r2SCAN+rVV10 gives SnHgTl2Se4 (I-42m, No. 121) a wavenumber of the softest optical phonon of 25 cm-1, a highest zone-centre vibrational frequency including the LO shift of 248 cm-1 and a frequency ω for in-phase motion of thallium and its periodic copies of 43 cm-1.